DFT results

Crystal	Symmetry	System	Theory	Remark	Result
HfO2:La,Sc (P21/c monoclinic), La on 3.12% and Sc on 3.12% of cation sites, compensating vacancies on 1.56% of O sites	-	σ = 0, single SQS configuration, Hf30LaScO63	DFT-r2SCAN	not checked against measurements	shortest pseudocubic lattice parameter 5.126 Å; median of the three pseudocubic lattice parameters 5.196 Å; longest pseudocubic lattice parameter 5.304 Å
hydroxylated m-ZrO2(-111) slab carrying 4.5 bridging OH per nm²	-	reaction O-H* + Hf(NMe2)4 → O-Hf(NMe2)3* + HNMe2 (Hf(NMe2)4 = tetrakis(dimethylamido)hafnium) at a full inhibitor layer of butanethiol (bound by BuSH + OH* → C4H9S* + H2O; 3.0 per nm²), surface cell area 1.33 nm²	r²SCAN+rVV10	-	reacting H-N distance at the transition state 1.53 Å; reacting Hf-O distance at the transition state 2.45 Å; reacting O-H distance at the transition state 1.07 Å; reacting Hf-N distance at the transition state 2.23 Å
a single Mo adatom on bare TaC(100)	-	-	transition-state theory on r²SCAN+rVV10	this method missed its lab check on barriers	per-path rate constant for hopping in the lowest-barrier direction at 25 °C 2.1e+07 s⁻¹; per-path rate constant for hopping in the lowest-barrier direction at 100 °C 1.9e+08 s⁻¹; per-path rate constant for hopping in the lowest-barrier direction at 250 °C 2.5e+09 s⁻¹; per-path rate constant for hopping in the lowest-barrier direction at 400 °C 1e+10 s⁻¹
a-InGaZnO (In:Ga:Zn = 10:1:1)	-	In atom (bonded to 6 O; 3.61 Å from the defect) at an O vacancy holding one H (charge -1; as H on metal; the missing O was bonded to 4 In; nearest metals In at 2.2 Å, In at 2.2 Å, In at 2.2 Å, In at 2.3 Å and In at 3.6 Å)	DFT-r2SCAN	not checked against measurements; a learned potential made the glass; it may ionize in a larger cell; metals trap two of the electrons, and in HSE06 such forms are almost never as stable as charge +1; without the cell's charged background, about 0.2 eV higher per unit of positive charge; with the core hole its sign may differ	In 1s binding energy shift without final-state effects, relative to the In average in the defect-free film -0.32 eV; initial-state In 1s core-level shift (CLS) from the same atom's binding energy in the pristine structure -0.05 eV
clean Si(001)-2×1 at an in-plane strain of −3.0%	-	reaction S (adatom) + Si (top layer) → S (top layer) + Si (adatom) (an adatom's exchange into the top layer), 2.22 nm² supercell	RPBE//r²SCAN+rVV10	not checked against measurements	reaction energy ΔE 0.61 eV; reaction energy to the product, at the best site found 0.43 eV
Ru(N2H4)(H2O)5³⁺ (aq)	-	octahedral, doublet, ligand bound by 1 amine N; ligand, in any protonation state: hydrazine	ωB97M-V/SMD//B3LYP-D4 with 12 explicit outer waters	-	intrinsic atomic orbital charge summed over the explicit outer waters 0.82 e
layered hexagonal (held flat) Al0.67Sc0.33N with Ga on 16.7% of the cation sites	-	clamped to the wurtzite phase's (0001) plane at -2% biaxial strain, one quasi-random Al24Sc16Ga8N48 cell	DFT-PBEsol	not checked against measurements	energy relative to the wurtzite film 371.9 meV per formula unit
monoclinic (P21/c) HfO2 with Be on 3.12% of the cation sites and compensating vacancies on 1.56% of the O sites	-	clamped to the polar phase's (001) plane at -2% biaxial strain, in its own lowest orientation, one quasi-random Hf31BeO63 cell	r²SCAN+rVV10	-	effective coordination number around Be 2.9; average bond length l_av of Be 1.564 Å; effective coordination number around Hf 6.6; average bond length l_av of Hf 2.106 Å; effective coordination number around O 3.2; average bond length l_av of O 2.079 Å
clean (110) facet of W	-	reaction Hf(NMe2)4 → Hf(NMe2)3* + NMe2* (Hf(NMe2)4 = tetrakis(dimethylamido)hafnium) at a full inhibitor layer of 1,3-dimethylimidazol-2-ylidene (bound by IMe → C5H7N2* + ½ H2; 3.4 per nm²), surface cell area 1.48 nm²	r²SCAN+rVV10	-	reacting Hf-N distance at the transition state 2.73 Å; reacting N-W distance at the transition state 2.32 Å
a-InGaZnO (In:Ga:Zn = 3:1:2)	-	In atom (bonded to 5 O and 1 H; to 6 O without the defect; 1.99 Å from the defect) at an O vacancy holding one H (charge +1; as H on metal; the missing O was bonded to 2 In, 1 Ga and 1 Zn; nearest metals In at 2.0 Å, In at 2.2 Å, Ga at 2.3 Å, Zn at 2.9 Å and Ga at 3.3 Å)	DFT-r2SCAN	not checked against measurements; a learned potential made the glass; without the cell's charged background, about 0.2 eV higher per unit of positive charge; with the core hole its sign may differ	In 1s binding energy shift without final-state effects, relative to the In average in the defect-free film -0.18 eV; initial-state In 1s core-level shift (CLS) from the same atom's binding energy in the pristine structure 0.07 eV
triclinic IrTe2	P-1	r2SCAN structure, axes a < b < c	r²SCAN+SOC + Boltzmann transport with a constant relaxation time	the same calculation in r2SCAN missed its lab check on Hall coefficients for a constant mean free path; without dispersion, so weakly bound layers or chains may lie too far apart; the mean Hall coefficient's sign depends on the scattering that is assumed; so anisotropic that a polycrystal's value can lie far from the mean	orientation-averaged normal Hall coefficient at 295 K (low field, negative for n-type conduction) 1.69 ×10⁻¹⁰ m³/C
AlN (aluminium nitride)	-	P_N, charge +3, spin 1/2, about C1 symmetry, nucleus: Al with 3 N at 1.83 to 1.85 Å and 1 P at 2.51 Å, 2.51 Å from the atom with the most spin	PBEsol on HSE06 geometries	a lower, rearranged state exists	²⁷Al quadrupolar coupling constant 20.0 MHz; site spin magnetisation (Voronoi-cell integration) 0.057 electrons